First-principles data

compound  system  functional  remark  A_iso(⁸⁹Y) [MHz]  A_dip(⁸⁹Y) (A∥ = A_iso + 2A_dip) [MHz]
cubic yttrium oxide  Co substitutional on Y (CoY), charge -2, spin 1, on the Y site with 6 O at a mean 2.28 Å, about C1 symmetry, nucleus: Y with 6 O at 2.21 to 2.36 Å, 3.26 Å from the atom with the most spin  DD-PBE0 on HSE06 geometries  hardly checked against measurements for such a metal; the isotropic part lacks core polarization  3.71  0.47
corundum (alumina)  Y–F complex (YAl–FO), charge 0, spin 1/2, about C1 symmetry, nucleus: Y with 6 O at 2.08 to 2.97 Å and 1 F at 2.12 Å, part of the defect and with the most spin  DD-PBE0 on HSE06 geometries  hardly checked against measurements for such a metal; this charge is never the stable one; the orbital term is left out, and may be large; the isotropic part lacks core polarization  -52.1  -6.46